Ca2RhPt3Si4 (C222), As substituting for Si (site 3 of 3), 1 in 12
functional: PBEsol
substitution energy: 0.6 eV

monoclinic Fe2N3Pt3Ti6V (C2/m)
functional: MACE-MPA-0 (machine-learned potential)
bulk modulus: 202 GPa

B2 AlPd, platinum incorporated on the aluminum sublattice, x_Pt = 3.7%
functional: SOGGA
density of states within about 0.4 eV of the Fermi level: 0.334 states/eV per atom

tetragonal MoNTi (P4/nmm), neutral nitrogen vacancy, 24-atom cell, chemical potentials of the pure elements
functional: r2SCAN
formation energy: 3.1 eV

A15 AuV3 (Pm-3n), aluminum incorporated on the vanadium sublattice, substitution level 1/24
functional: r2SCAN
substitution energy: -0.7 eV

tetragonal MoNTa (P4/nmm), antimony incorporated on the molybdenum sublattice, substitution level 1/8
functional: PBEsol
substitution energy: 2.8 eV

cubic AsCr3 (Pm-3n), neutral arsenic vacancy, supercell size: 32 atoms
functional: PBEsol
density of states within about 0.4 eV of the Fermi level: 0.849 states/eV per atom

monoclinic AlLaNi (P21/c), silicon incorporated on the aluminum sublattice, substitution level 1/8
functional: r2SCAN
substitution energy: -0.7 eV

monoclinic Ge3In2N8Zn3 (Pm), arsenic incorporated on the nitrogen sublattice (site 2 of 8), substitution level 1/16
functional: r2SCAN
lattice constant a: 5.882 Å
lattice constant b: 3.288 Å
lattice constant c: 10.86 Å
mean distance from the doped site to its 4 nearest neighbours: 2.302 Å
change in volume per atom: 5.520 %

Cr3Si-type AlMo3, niobium incorporated on the aluminum sublattice, substitution level 1/8
functional: PBEsol
substitution energy: 1.6 eV

monoclinic NbS10W4 (Cm), sheet, 1 ML
functional: HSE06+D3(BJ)
calculated band gap: 0.0 eV

Mg2C3 (Pnnm), (100) surface, 10.5 Å film
functional: HSE12s
calculated smallest direct gap: 2.118 eV

tetragonal La2O2Pd (I4/mmm)
functional: HISS
calculated band gap: 0.3 eV

monoclinic PdV5 (C2/m), (100)-oriented surface, thickness t = 17.7 Å
functional: r2SCAN
surface energy: 3.1 J/m2

hexagonal Rh2RuSn3U3 (P-6)
functional: PET-OMat-S (machine-learned potential)
transverse speed of sound in a polycrystal: 1.722 km/s
elastic Debye temperature: 209.4 K

tetragonal Ni2Pd5 (I4/mmm), (100)-oriented surface, thickness t = 6.7 Å
functional: MEAM (force field)
surface energy: 1.7 J/m2

HfPt4S2Se8 (P-3m1), neutral S vacancy, 45-atom cell
functional: PBE0
calculated widest gap near the Fermi level: 0.551 eV
calculated gap between filled and empty levels: 0.551 eV

orthorhombic Sc2Se2Te (Immm), (100)-oriented surface, thickness t = 3.9 Å
functional: HSE06
electron affinity: 3.9 eV

orthorhombic S3SnZr (Pnma), (010)-oriented surface, thickness t = 3.7 Å
functional: HSE06
ionization potential: 6.7 eV

tetragonal MgMnPd6 (I4mm), (100)-oriented surface, thickness t = 9.7 Å
functional: r2SCAN
magnetic moment: 0.7 μB/atom

Sc2In3Ga3N8 (Cm), neutral Ga vacancy (site 3 of 3), 32-atom cell, from the pure elements
functional: PBEsol
remark: doubtful: the cell, or its vacuum, may be too small for this result
formation energy: 6.4 eV

MoPd9Ag2 (P4/mmm), neutral Pd vacancy (site 1 of 4), 24-atom cell
functional: PBEsol
density of states within about 0.4 eV of the Fermi level: 0.993 states/eV per atom

TlI-type BrTl, sheet, 4-layer slab
functional: HSE06
ionization potential: 5.5 eV

monoclinic In2Po5 (C2/m), sheet, 2-layer slab
functional: r2SCAN+D4
ionization potential: 4.7 eV

ZrMoO4 (Cmmm), (100) surface, 6.7 Å film
functional: r2SCAN
magnetic moment: 0.3 μB/atom

orthorhombic Al2GaHf3NiPd2 (Amm2), (010)-oriented surface, thickness t = 12.2 Å
functional: r2SCAN
mean distance to the nearest neighbour: 2.598 Å
distance between the film's outermost nuclei: 10.55 Å
shortest distance between two atoms: 2.451 Å

rhombohedral AlMgY4Zn2 (R-3m)
functional: r2SCAN+SOC
density of states within about 0.4 eV of the Fermi level: 0.761 states/eV per atom

tetragonal NNbZr (P4/nmm), (100)-oriented surface, thickness t = 9.9 Å
functional: PBEsol
work function: 3.3 eV

monoclinic HOSeY (P21/m), (100)-oriented surface, thickness t = 10.3 Å
functional: r2SCAN+D3(BJ)
electron affinity: 2.8 eV

triclinic O12V5 (P1), neutral oxygen vacancy (site 8 of 12), supercell size: 34 atoms
functional: PBEsol
net spin moment of the cell: 3.996 μB
largest spin moment on one atom: 0.536 μB

tetragonal NbSnTa (I4mm), neutral niobium vacancy, 27-atom cell, chemical potentials of the pure elements
functional: r2SCAN+SOC
formation energy: 2.4 eV

tetragonal CrKLiO4 (I-4), molybdenum incorporated on the chromium sublattice, substitution level 1/4
functional: r2SCAN
lattice constant a: 5.562 Å
lattice constant c: 8.034 Å
mean distance from the doped site to its 4 nearest neighbours: 1.766 Å
change in volume per atom: 2.116 %